{"compound": "a shorted capacitor of polar (Pca21) Hf0.5Zr0.5O2 (111) between Ru(0001) electrodes", "system": "6 cation planes thick, ordered alloy, hcp Ru strained to fit the film, abrupt single-domain model, polarization counted from cubic fluorite, with 1/4 O removed for each outermost cation at its top interface, polarized toward the top interface", "method": "PBEsol on r²SCAN+rVV10 geometries", "remark": "not checked against measurements", "Φn(top interface) − Φn(stoichiometric top interface) [eV]": -0.15}
{"compound": "4H-SiC", "system": "pair made of carbon-site boron and a vacancy on the carbon sublattice (B_C–V_C), 4H polytype, charge +1, on the C site with 4 Si at 1.89 Å, atom: Si with 2 C at 1.85 to 1.86 Å and 1 B at 1.87 Å, 1.9 Å from the defect", "method": "r²SCAN", "QTAIM atomic charge of Si in the ground state [e]": 2.10, "Bader charge difference Δq of Si (defective minus pristine crystal) [e]": -0.63}
{"compound": "CH3N(CH3)CHCH(CH3)O adsorbed on Ni/Si-terminated NiSi(111)", "method": "optB88-vdW//rev-vdW-DF2", "remark": "the same calculation in rev-vdW-DF2 missed its lab check", "ΔEf [CH4(g)/H2O(g)/NH3(g)/H2(g) reference] [eV]": 2.53}
{"compound": "cubic BAs", "system": "arsenic-site oxygen (O_As), q = -1, spin moment 2 μB, O relaxed off-site, defect density 1e20 cm⁻³, without phonon-carrier scattering", "method": "PBEsol (partly with r²SCAN force constants) + T-matrix and Boltzmann transport", "remark": "the same calculation in r2SCAN missed its lab check on dopants that give free carriers; leaves out scattering by the defect's spin or reorientation; from a small supercell, whose images affect the defect strongly", "phonon thermal conductivity kph at 300 K for a Casimir length of 20 nm [W/(m·K)]": 16.0, "phonon thermal conductivity kph at 300 K for a Casimir length of 100 nm [W/(m·K)]": 35.5, "phonon thermal conductivity kph at 300 K for a Casimir length of 1000 nm [W/(m·K)]": 60.2}
{"compound": "bare W(110) surface", "system": "reaction Mo(C6H6)2 → Mo(C6H6)* + C6H6*, supercell area 1.13 nm², p_gas = 10 Pa", "method": "transition-state theory on rev-vdW-DF2//r²SCAN+rVV10", "remark": "this method missed its lab check on sticking probabilities; a higher saddle may lie on the way; a structure isn't fully relaxed; crowded by its periodic images; the adsorbed molecule has a nearly broken bond; with estimated vibrations", "log10 of the net rate per site in s⁻¹ at 150 °C, for this reaction in the absence of competing ones": -3.1, "log10 of the net rate per site in s⁻¹ at 250 °C, for this reaction in the absence of competing ones": 0.1, "log10 of the net rate per site in s⁻¹ at 350 °C, for this reaction in the absence of competing ones": 2.3, "log10 of the net rate per site in s⁻¹ at 450 °C, for this reaction in the absence of competing ones": 3.3}
{"compound": "(101) surface of α-cristobalite SiO2 with 4.9 fluorine atoms per square nanometer", "system": "etch step (*O)3SiF + COF2(g) → (*O)2SiF2 + *OCOF (COF2 breaking the Si-O back bond), 1.63 nm² slab model", "method": "HSE06-D3(BJ)//r²SCAN+rVV10", "remark": "r2SCAN+rVV10 missed its lab check on barriers", "forward barrier from the adsorbed state [eV]": 2.15, "ETS (relative to separated reactants) [eV]": 1.90, "Ea,rev [eV]": 1.55, "overall forward barrier (maximum energy rise between any two states in reaction order) [eV]": 2.15}
{"compound": "In2 cluster on freestanding monolayer MoS2 with one in 16 top S atoms missing", "system": "lowest-energy structure found, unreacted with the surface", "method": "rev-vdW-DF2", "remark": "the same calculation in r2SCAN+rVV10 missed its lab check; the flat form isn't level", "Eb = (E_slab + n E_atom − E_cluster/slab)/n [eV]": 2.25}
{"compound": "Co(CO)4* → Co(CO)3* + CO* on Si-terminated CoSi2(111) with 16.1 preadsorbed Si atoms/nm²", "system": "lateral cell area: 1.12 nm²", "method": "harmonic transition-state theory on rev-vdW-DF2", "remark": "this method missed its lab check on clean surfaces' barriers; the barrier may be too high, as the path starts above the reactants' lowest state", "log₁₀ of the forward rate constant kf (s⁻¹) at 200 °C": 5.3, "log₁₀ of the forward rate constant kf (s⁻¹) at 300 °C": 6.6, "log₁₀ of the forward rate constant kf (s⁻¹) at 400 °C": 7.5, "300 °C reverse rate constant per site at unit coverages, log10(k/s⁻¹)": 12.1, "log10 of the probability of reaction per surface impingement from the gas at 300 °C": 0.0}